{"compound": "rhombohedral Ca2FeNbO6", "space_group": "R3, no. 146", "method": "PBE+U", "ΔE_f [eV/atom]": -2.8}